Computed values

crystal & symmetry & functional & m_e* [mₑ] \\
\hline
GeO2 & C2/m & DFT-PBEsol & 0.54 \\